DFT-r2SCAN run on La-for-Ru substitution in a metal-insulator-metal structure (Ru(0001) electrodes, amorphous SiO2, 1.1 excess O per nm²), 1.2 Å from the terminating plane of the electrode at interface 1, local bonding 1 O + 9 Ru, density per area 10.5×10¹³ cm⁻² (remark: one site in one model; the defect moves or rebonds away from this site; not checked against measurements) finished: formation energy for an electron chemical potential equal to the electrode Fermi level, using double-hcp La and hcp Ru as elemental references = -2.69 eV
LAK run on interstitial nitrogen in an amorphous SiO2 stack between TiN(001) electrodes, enriched by 1.7 O per nm², 2.0 Å from the outermost electrode layer at interface 1, areal density 8.6×10¹³ cm⁻² (remark: one site in one model; not checked against measurements) finished: defect formation energy at the electrode Fermi level, referenced to N2 molecules = -0.09 eV
DFT-HSE06 run on N vacancy in an a-HfO2 stack contacted on both sides by TiN(001) electrodes, in the interfacial atomic layer of the electrode at interface 1, 5 Ti nearest neighbours, areal density 8.6×10¹³ cm⁻² (remark: one site in one model; not checked against measurements) finished: defect formation energy at the electrode Fermi level, referenced to N2 molecules = 2.46 eV
DFT-r2SCAN run on H on O's site in a stack of monoclinic ZrO2(010) between TiN(001) electrodes, 1.8 Å from the electrode's outer plane at interface 1, at a site bonded to 1 Ti + 2 Zr, 9.2×10¹³ per cm² (remark: one site in one model; not checked against measurements) finished: E_form (E_F = electrode Fermi level, μ referenced to molecular H2 and O2) = 5.07 eV
LAK run on O_i defect in an MIM stack, Ru(0001)/a-Al2O3/Ru(0001), 1.4 Å from the outermost electrode layer at interface 1, areal density 10.5×10¹³ cm⁻² (remark: one site in one model; includes a wider rearrangement of the stack; not checked against measurements) finished: defect formation energy at the electrode Fermi level, referenced to O2 molecules = -2.99 eV
DFT-r2SCAN run on interstitial O in a stack of monoclinic HfO2(010) between W(110) electrodes, 1.7 Å from the electrode's outer plane at interface 1, 9.4×10¹³ per cm² (remark: one site in one model; not checked against measurements) finished: defect formation energy at the electrode Fermi level, referenced to O2 molecules = -5.07 eV
DFT-HSE06 run on O on N's site in a stack of orthorhombic Hf0.5Zr0.5O2 between TiN(111) electrodes with 5.6 more O per nm², in the electrode, 3.5 Å from interface 1, coordinated by 6 Ti, 6.3×10¹³ cm⁻² (remark: one site in one model; run without spin; not checked against measurements) finished: E_form (E_F = electrode Fermi level, μ referenced to molecular O2 and N2) = -1.79 eV
DFT-r2SCAN run on C on O's site in a stack of amorphous HfO2 between Pt(111) electrodes, 1.2 Å from the electrode's outer plane at interface 1, at a site bonded to 2 Hf + 1 Pt, 9.9×10¹³ per cm² (remark: one site in one model; the defect moves or rebonds away from this site; includes another atom's leaving its site; includes a wider rearrangement of the stack; not checked against measurements) finished: formation energy E_form at the metal electrode's Fermi level (chemical potentials from graphite and the O2 molecule) = 2.79 eV
DFT-HSE06 run on O vacancy in a TaN(001)/monoclinic HfO2(001)/TaN(001) stack, in the m-HfO2 dielectric, 6.2 Å from the terminating plane of the electrode at interface 2, first shell of 3 Hf, density per area 7.5×10¹³ cm⁻² (remark: one site in one model; not checked against measurements) finished: defect formation energy at the electrode Fermi level, referenced to O2 molecules = 6.66 eV, oxygen scavenging energy of this site, with the O ending as an interstitial in the electrode interior (negative = favorable) = 4.60 eV, gettering energy of this site's O at pre-existing N vacancies in the electrode (negative = favorable) = 4.19 eV, energy to move O from this site to the nearer interface (negative if favorable) = 1.00 eV
DFT-r2SCAN run on a C vacancy in a stack of monoclinic HfO2(001) between TaC(001) electrodes, 4.4 Å inside the electrode from interface 1, at a site bonded to 6 Ta, 7.5×10¹³ per cm² (remark: one site in one model; not checked against measurements) finished: formation energy at the electrode's Fermi level (against graphite) = 0.19 eV
LAK run on C on O's site in a stack of amorphous SiO2 between Mo(110) electrodes with 1.8 more O per nm², 1.4 Å from the terminating plane of the electrode at interface 1, local bonding 2 Mo + 1 Si, density per area 8.9×10¹³ cm⁻² (remark: one site in one model; includes a wider rearrangement of the stack; not checked against measurements) finished: formation energy E_form at the metal electrode's Fermi level (chemical potentials from graphite and the O2 molecule) = 3.70 eV
DFT-PBEsol run on Al on Mo's site in a stack of monoclinic HfO2(010) between Mo(110) electrodes, in the electrode's outer plane at interface 1, at a site bonded to 10 Mo + 1 O, 9.4×10¹³ per cm² (remark: one site in one model; not checked against measurements) finished: formation energy at the electrode's Fermi level (against fcc Al and bcc Mo) = -0.83 eV
DFT-HSE06 run on N_O in the Ru(0001)/a-HfO2/Ru(0001) stack, 1.4 Å from the terminating plane of the electrode at interface 1, local bonding 3 Hf + 1 Ru, density per area 10.5×10¹³ cm⁻² (remark: one site in one model; the defect moves or rebonds away from this site; includes a wider rearrangement of the stack; run without spin; not checked against measurements) finished: E_form (E_F = electrode Fermi level, μ referenced to molecular N2 and O2) = 2.87 eV
LAK run on O site occupied by H in a stack of amorphous SiO2 between two TaN(001) contacts with an extra 4.0 O per nm², 2.6 Å from the terminating plane of the electrode at interface 1, local bonding 1 Si + 1 Ta, density per area 8.0×10¹³ cm⁻² (remark: one site in one model; not checked against measurements) finished: E_form (E_F = electrode Fermi level, μ referenced to molecular H2 and O2) = 4.92 eV
DFT-HSE06 run on interstitial hydrogen in an amorphous Al2O3 stack between TiN(001) electrodes, enriched by 5.2 O per nm², 8.4 Å from the electrode's outer plane at interface 1, in the amorphous Al2O3, 8.6×10¹³ per cm² (remark: one site in one model; a lone defect's would differ; only one void was searched; not checked against measurements) finished: defect formation energy at the electrode Fermi level, referenced to H2 molecules = -0.26 eV
DFT-HSE06 run on Ti on Al's site in a stack of amorphous Al2O3 between Mo(110) electrodes, 2.6 Å from the electrode's outer plane at interface 1, at a site bonded to 4 O, 8.9×10¹³ per cm² (remark: one site in one model; a hybrid's energy for a metal is a doubtful reference; not checked against measurements) finished: formation energy at the electrode's Fermi level (against hcp Ti and fcc Al) = 0.38 eV
DFT-HSE06 run on Al on Hf's site in a stack of amorphous HfO2 between Ti3AlC(001) electrodes, 2.9 Å from the electrode's outer plane at interface 1, at a site bonded to 1 Al + 5 O, 7.2×10¹³ per cm² (remark: one site in one model; includes a wider rearrangement of the stack; run without spin; a hybrid's energy for a metal is a doubtful reference; not checked against measurements) finished: formation energy at the Fermi level of the electrode, with fcc Al and hcp Hf as reservoirs = 1.07 eV
LAK run on Hf-site Si in an o-phase Hf0.5Zr0.5O2 capacitor with W(001) top and bottom electrodes, at interface 1, 1.0 Å from the electrode's outer plane, bonded to 6 O, 7.5×10¹³ per cm² (remark: one site in one model; the defect moves or rebonds away from this site; includes a wider rearrangement of the stack; far spins add noise; not checked against measurements) finished: formation energy with electrons exchanged at the electrode Fermi level and atoms exchanged with silicon and hcp hafnium = 1.88 eV
LAK run on interstitial H in a stack of amorphous SiO2 between Pt(111) electrodes, 1.7 Å from the electrode's outer plane at interface 1, 9.9×10¹³ per cm² (remark: one site in one model; run without spin; not checked against measurements) finished: defect formation energy at the electrode Fermi level, referenced to H2 molecules = -0.60 eV
LAK run on interstitial O in a stack of amorphous SiO2 between W(110) electrodes with 1.8 more O per nm², 3.6 Å inside the electrode from interface 1, 8.8×10¹³ per cm² (remark: one site in one model; not checked against measurements) finished: defect formation energy at the electrode Fermi level, referenced to O2 molecules = 0.70 eV
DFT-HSE06 run on O site occupied by Cl in a stack of amorphous Al2O3 between two TaN(001) contacts with an extra 4.8 O per nm², 2.0 Å from the terminating plane of the electrode at interface 1, local bonding 2 Al + 1 Ta, density per area 8.0×10¹³ cm⁻² (remark: one site in one model; not checked against measurements) finished: E_form (E_F = electrode Fermi level, μ referenced to molecular Cl2 and O2) = 3.56 eV
LAK run on O vacancy in a stack of amorphous HfO2 and amorphous SiO2 between TiN(001) electrodes with 1.7 more O per nm², 4.1 Å from the electrode's outer plane at interface 2 (with the amorphous SiO2), in the amorphous SiO2, at a site bonded to 2 Si, 8.6×10¹³ per cm² (remark: one site in one model; not checked against measurements) finished: defect formation energy at the electrode Fermi level, referenced to O2 molecules = 5.69 eV, oxygen scavenging energy of this site, with the O ending as an interstitial in the electrode interior (negative = favorable) = 7.43 eV, gettering energy of this site's O at pre-existing N vacancies in the electrode (negative = favorable) = 1.21 eV, energy to move O from this site to the nearer interface (negative if favorable) = 2.93 eV